InSbGeTe4 (R3m), sheet, 2 layers by optPBE-vdW (remark: doubtful) → ionisation energy 5.51 eV
Mg2SeI2, Sb_Se defect in a sheet, 1 in 7 by PBEsol → ionisation energy 5.59 eV
La2GeI2 (R-3m), sheet, 2 layers by HISS → ionisation energy 5.32 eV
CdKRbO2 (I4mm), (100) surface plane, 8.0 Å film by PBEsol → ionisation energy 2.93 eV